Q: What does r2SCAN ΔSCF on r2SCAN+rVV10 geometries give for an F atom (bonded to Si of the surface) of reacted BF3 (split into BF2 (on O) and F (on Si)) on amorphous SiO2 with 4.1 OH per nm² (coverage 0.69 per nm²) (remark: not checked against measurements; one small patch, and a learned potential made the glass; the surface is metastable, as it has a lower form; other products may be lower)?
A: The core-level F 1s binding-energy shift (relative to F bonded to B in gaseous BF3) is -1.51 eV, the initial-state part of the F 1s shift (relative to F bonded to B in gaseous BF3) is 0.12 eV and the final-state (screening) part of the F 1s shift (relative to F bonded to B in gaseous BF3) is -1.63 eV.

Task: estimate the r2SCAN on r2SCAN+rVV10 geometries result for a C atom (in C10H10Ru; bonded to H, 2 C and Ru; one of 8 alike) of reacted RuCp2 (rearranged) on pristine NiSi(010) in the Pnma setting with b as the smallest lattice parameter (surface coverage 0.89 nm⁻²) (remark: the thin slab distorts; the surface is metastable, as it has a lower form; other products may be lower).
Answer: Bader charge of C (ground state) -0.18 e, Bader charge of C (with the core hole, counting its charge) -1.24 e, adsorbate's gain of Bader electrons with the core hole (which overstates the charge transfer) 0.73 and range of the initial-state C 1s shifts over the like atoms (highest less lowest) 0.39 eV

Q: What does r²SCAN give for an In atom (with a share of the trapped electrons; neighbours O at 2.10, 2.16 and 2.29 Å; nearest metal Ga at 2.80 Å; 1.72 Å from the defect) at an O vacancy holding one H (charge -1; as H on metal; the missing O was bonded to 1 In, 1 Ga and 1 Zn; nearest metals In at 1.7 Å, Ga at 1.8 Å, Zn at 2.1 Å, Zn at 2.8 Å and Ga at 3.1 Å) in melt-quenched amorphous InGaZnO4 (quench rate 3 K/ps) (remark: a learned potential made the glass; metals trap two of the electrons, and in HSE06 such forms are almost never as stable as charge +1)?
A: The gain of s electrons in the atom's sphere (relative to the same atom without the defect) is 0.15.

Q: What does DD-PBE0 on HSE06 geometries give for Au on Si's site next to interstitial F in diamond cubic Si (space group Fd-3m) (charge +1, spin 1/2, about Cs symmetry, nucleus: Si with 3 Si at 2.34 Å and 1 Au at 2.46 Å, with the most spin) (remark: the isotropic part lacks core polarization)?
A: The isotropic ²⁹Si hyperfine coupling a is -72.5 MHz and the axial ²⁹Si hyperfine coupling b (A∥ = a + 2b) is -33.3 MHz.

Task: estimate the vdW-DF2 result for Mo(NMe2)4 adsorbed on Ru(0001), with a quarter layer of O in hcp hollows (2×2) (molecular adsorption, coverage 0.99 nm⁻²) (remark: partly dissociated, with a bond stretched by over 18%).
Answer: shortest bond from adsorbate Mo to surface Ru 2.59 Å

Q: What does r2SCAN+rVV10 give for an unsupported 5-cation-layer ZrO2 (111) slab cleaved from the cubic Fm-3m phase (at +1.5% biaxial strain, bare, held to its symmetry) (remark: not checked against measurements; keeps its phase only while its symmetry is held)?
A: The effective coordination number in cation layer 1 (counted from the surface, mean of both faces) is 6.9, the effective coordination number in cation layer 2 (counted from the surface, mean of both faces) is 7.9 and the effective coordination number in cation layer 3 (counted from the surface, mean of both faces) is 8.0.

Q: What does rev-vdW-DF2 give for MoOBr4(a) → MoOBr3(a) + Br(a) on the Mo(321) facet (remark: this method puts whole depositions too far uphill)?
A: The reaction energy (each species adsorbed separately) is -2.44 eV.

Q: What does r²SCAN give for an O atom (neighbours In at 2.07 Å (which has 5 O), In at 2.09 Å (4 O), In at 2.20 Å (6 O); 2.55 Å from the defect) at an O vacancy holding one H (charge +1; as H on metal; the missing O was bonded to 3 In; nearest metals In at 2.1 Å, In at 2.2 Å, In at 2.4 Å, In at 3.1 Å and In at 3.2 Å) in amorphous In-Ga-Zn-O (In:Ga:Zn = 4:2:3) (remark: such values missed their lab check; a learned potential made the glass)?
A: The quadrupole coupling C_Q of ¹⁷O is 6.38 MHz and the field-gradient asymmetry η is 0.67.

Task: estimate the r2SCAN+rVV10 result for a single Ru adatom on W(110) with 0.25 ML Ga substituted into the top layer (remark: the added element's arrangement is assumed).
Answer: distance to the nearest W atom (at its lowest site) 2.40 Å, height above the clean surface's outermost atom (at its lowest site) 1.44 Å, Bader charge (at its lowest site) -0.63 e and magnitude of its Hirshfeld spin moment (at its lowest site) 0.00 μB

Task: estimate the RPBE//rev-vdW-DF2 result for the reaction BNB* → BN* + B* on Ir(111) (remark: not checked against measurements).
Answer: reaction energy (each species adsorbed separately) 1.03 eV

Task: estimate the r2SCAN+rVV10 result for a C atom (bonded to 3 H and N; one of 3 alike) of intact adsorbed Hf(NEtMe)4 on hydroxylated m-HfO2(-111) with terminal and bridging OH coverages of 2.3 and 2.3 nm⁻² (surface coverage 0.76 nm⁻²).
Answer: shortest bond length C-H 1.08 Å, longest bond length C-H 1.10 Å, bond length C-N 1.46 Å and height above the adsorbate-free surface's top heavy atom 3.9 Å

Q: What does GGA-PBEsol give for the ledge along [1-11] on the (110)-oriented surface of niobium (space group Im-3m) (vicinal model: unreconstructed (6 5 -1), single-height steps, terrace width = 14.8 Å) (remark: such dipoles came out smaller than the few measured ones)?
A: The step dipole moment per period (positive if it lowers the work function) is 0.279 D.

Task: estimate the ωB97M-V//ωB97X-D3(BJ) result for gaseous CH2F2 (name: difluoromethane) (remark: unsure, as CCSD(T) disagrees).
Answer: vertical ionization energy 13.12 eV

Task: estimate the transition-state theory on HSE06-D3(BJ)//r2SCAN+rVV10 result for MoCl5 adsorbed on a-TiO2 with a surface OH coverage of 4.1 per nm² (1.46 nm² supercell, gas pressure 10 Pa) (remark: not checked against measurements; includes a surface proton's move; one patch of a glass that a learned potential made).
Answer: log10 of the equilibrium fractional coverage by the intact molecule, ignoring reactions (250 °C) -0.2

Task: estimate the HISS result for an O vacancy near the interface of amorphous Al2O3 on bixbyite In2O3(001) (0.1 Å into the amorphous Al2O3 from interface 1, total charge +2, reaction: H in the O vacancy + H on a nearby anion → the vacancy + H2) (remark: one path at one site in one model; an end point may not be fully relaxed; may include a change elsewhere in the stack; the path dips below its end; the reactants have a lower arrangement; not checked against measurements).
Answer: reaction energy (final less initial state) -0.36 eV

Task: estimate the PBEsol ΔSCF on r2SCAN+rVV10 geometries result for a Mo atom (in C8H25MoN4; bonded to 4 N, and to O of the surface) of reacted Mo(NMe2)4 (turned into C8H25MoN4 (with H from the slab, on O)) on amorphous Al2O3 surface at a coverage of 7.2 OH per nm² (surface coverage 0.90 nm⁻²) (remark: not checked against measurements; one small patch, and a learned potential made the glass; the surface is metastable, as it has a lower form; other products may be lower; less sure for a transition metal in a compound).
Answer: core-level Mo 3d5/2 binding-energy shift (relative to Mo bonded to 4 N in gaseous Mo(NMe2)4) 0.97 eV

Q: What does r2SCAN+rVV10 give for silicon-doped wurtzite Al0.75Sc0.25N (12.5% of the cation sites) with 4.17% compensating cation vacancies (fully relaxed, one Al28Sc12Si6N48 SQS, uniform switching through the layered hexagonal (P6_3/mmc) structure) (remark: not checked against measurements)?
A: The switching barrier is 180.9 meV per formula unit, the energy of the reversed state relative to the start, with the dopants left in place is 24.2 meV per formula unit and the spontaneous polarization (half the charge switched along c) is 114.8 μC/cm².

Q: What does RPBE give for S in fcc Cu (at the Σ5 (001) twist GB) (1.56 solutes per nm² of boundary) (remark: the same calculation in r2SCAN missed its lab check)?
A: The segregation energy from its most stable site in bulk Cu (negative if bound) (most stable site) is -0.58 eV.

Task: estimate the r2SCAN+rVV10//rev-vdW-DF2 result for an adlayer of dmbd on Ru/Si-terminated CsCl-type RuSi(110) (0.97 nm² cell, dmbd: 2,3-dimethylbutadiene) (remark: not checked against measurements; a forced packing, past saturation).
Answer: mean adsorption energy per adsorbate (negative if bound) (4.1 per nm²) -0.28 eV

Q: What does r²SCAN give for an interstitial O2 molecule in amorphous In-Zn oxide (In:Zn = 1:2) (at a site beside a void where it rests at charge 0 as a triplet O2 molecule, with O bonded to In at 2.38 Å, and O bonded to In at 2.57 Å) (remark: a learned potential made the glass; not checked against measurements, and a related check on crystals missed; one site in one model; in a larger cell the conduction band may take its electrons)?
A: The effective correlation energy U is 0.87 eV.

Q: What does r²SCAN give for a free-standing 1.84 nm thick (110) film of CuAl2 (space group I4/mcm) (17 atomic layers, both faces Al-terminated and cut 1.35 Å above the next Al layer, with 4.9 O atoms/nm² adsorbed in an ordered layer on the top face, 300 K, current along [001], by projection on atomic spheres)?
A: The share of the ballistic conductance (on the adsorbed O) is 1.3 %, the share of the ballistic conductance (layer 1 from the top, Al) is 3.7 %, the share of the ballistic conductance (layer 2 from the top, Al) is 1.5 %, the share of the ballistic conductance (layer 3 from the top, Cu) is 12.6 %, the share of the ballistic conductance (layer 4 from the top, Al) is 2.8 % and the share of the ballistic conductance (layer 5 from the top, Al) is 5.4 %.

Q: What does r²SCAN give for a Zn atom (bonded to 4 O at 1.93 to 2.01 Å) in amorphous In-Ga-Zn-O (In:Ga:Zn = 1:3:2) (non-defective cell, melt-quench realization 5) (remark: such values missed their lab check; a learned potential made the glass)?
A: The quadrupole coupling C_Q of ⁶⁷Zn is 12.1 MHz and the field-gradient asymmetry η is 0.45.

Q: What does binary-encounter-Bethe (BEB) theory on Hartree-Fock orbitals with an ωB97M-V threshold give for gaseous ZrCl2(NH2) (name: amidodichlorozirconium) (remark: not checked against measurements; Hartree-Fock's electronic state may differ from DFT's)?
A: The total electron-impact ionization cross section at 8 eV is 0.102 Å², the total electron-impact ionization cross section at 10 eV is 0.395 Å², the total electron-impact ionization cross section at 12 eV is 0.685 Å², the total electron-impact ionization cross section at 15 eV is 2.26 Å², the total electron-impact ionization cross section at 20 eV is 5.44 Å² and the total electron-impact ionization cross section at 30 eV is 9.39 Å².

Q: What does PBEsol on HSE06 geometries give for C on Si's site in β-Si3N4 (space group P63/m) (charge -3, spin 1/2, about C1 symmetry, nucleus: Si with 4 N at 1.72 to 1.74 Å, 2.51 Å from the atom with the most spin) (remark: this charge is never the stable one)?
A: The net spin on the atom (in its Voronoi cell) is 0.010 electrons.

Q: What does CCSD(T)//ωB97X-D3(BJ) give for the F⁻ + CHFBr⁺ ion-pair channel of gas-phase CHF2Br under electron impact (remark: not checked against measurements)?
A: The thermochemical threshold energy at 0 K is 9.97 eV.

Q: What does LAK on r2SCAN geometries give for an O atom (bonded to 3 In and 1 Ga; 3.70 Å from the defect) at an O vacancy (charge 0; the missing O was bonded to 4 In; nearest metals In at 1.8 Å, In at 2.2 Å, In at 2.3 Å, In at 2.4 Å and Ga at 3.6 Å) in non-crystalline In-Ga oxide of metal composition In:Ga = 3:1 (remark: such values missed their lab check; a learned potential made the glass)?
A: The quadrupole coupling C_Q of ¹⁷O is 2.48 MHz.

Task: estimate the r²SCAN result for a Zr atom (bonded to 8 O at 2.10 to 2.53 Å; 3.2 Å from the defect's centre; 3.0 Å into the monoclinic ZrO2(010) from the electrode's outer plane) at H on O's site (2.0 Å into the monoclinic ZrO2(010) from the electrode's outer plane) in a stack of monoclinic ZrO2(010) between TiN(001) electrodes with 5.5 more O per nm² (remark: one small model of the interface; includes a wider rearrangement of the stack; atoms move off their sites).
Answer: Bader charge of Zr (ground state) 2.69 e and gain of electrons on the atom with a core hole (in the bands within about 1 eV of the Fermi level) 0.61

Task: estimate the PBEsol (partly with r2SCAN force constants) + T-matrix and Boltzmann transport result for Pt replacing Ga in beta-gallium oxide (Ga_oct site, charge state +1, scattering by free carriers not included, isotropic average) (remark: the same calculation in r2SCAN missed its lab check on dopants that give free carriers; the defect's scattering is probably a little low).
Answer: threshold defect concentration (lowering the lattice thermal conductivity at 300 K by 10%) 9.1e+19 cm⁻³

Task: estimate the rev-vdW-DF2 result for an ordered monolayer of the phosphonic acid C10H6F17O3P (R-PO(OH)2 → RPO3H* + H*, R = 1H,1H,2H,2H-perfluorodecyl, H* on a surface anion) on pristine Cu2O(111) (2-molecule cell, 2.15 molecules/nm²) (remark: this kind of calculation missed its lab check; a non-stoichiometric surface may be more stable; a proton has passed between the heads, so the equation gives their average form; includes a rearrangement of the surface).
Answer: monolayer thickness (from the uncoated surface's top atom to the molecules', not counting H) 10.5 Å